{"formula": "NiSi2", "sg": "Fm-3m", "case": "fluorite-type structure, in shear on (001) along [110], other stresses relaxed", "xc": "DFT (r2SCAN)", "remark": "past the peak, where the crystal may have given way; past the first instability in r2SCAN", "Si–Si distance for the most elongated Si–Si neighbor pair under 40.2% shear strain [angstrom]": 2.913}
{"formula": "orthorhombic TiSi2", "sg": "Cmcm", "case": "C49-type, a < c < b, tensile loading in the [001] direction, all other stress components zero", "xc": "DFT (r2SCAN)", "bond length d of the most stretched Si–Si pair at a tensile strain of 0% [angstrom]": 2.507, "bond length d of the most stretched Si–Si pair at a tensile strain of 1% [angstrom]": 2.516, "bond length d of the most stretched Si–Si pair at a tensile strain of 2.5% [angstrom]": 2.530, "bond length d of the most stretched Si–Si pair at a tensile strain of 5% [angstrom]": 2.556, "bond length d of the most stretched Si–Si pair at a tensile strain of 7.5% [angstrom]": 2.581, "bond length d of the most stretched Si–Si pair at a tensile strain of 10% [angstrom]": 2.606}